Simulation summary

Q: What does transition-state theory on rev-vdW-DF2//r²SCAN+rVV10 give for the reaction SiMe3(NMe2) → SiMe3* + NMe2* (SiMe3(NMe2) = (dimethylamino)trimethylsilane) on bare copper(111) (0.88 nm² periodic slab, gas held at 10 Pa) (remark: this method missed its lab check on sticking probabilities; with estimated vibrations)?
A: The log10 k_fwd (k_fwd in s⁻¹, adsorbed reactant) at 250 °C is -3.6.

Q: What does transition-state theory on HSE06-D3(BJ)//r²SCAN+rVV10 give for the reaction AcOH → OAc* + H* (by O-H scission, opening one of the surface's Si-Si bonds; AcOH = acetic acid) on Si(100)-(2×1), with one H on each dimer atom (1.18 nm² cell, gas at 10 Pa) (remark: r2SCAN+rVV10 missed its lab check on sticking probabilities; with estimated vibrations)?
A: The log10 k_fwd (k_fwd in s⁻¹, adsorbed reactant) at 250 °C is -2.1.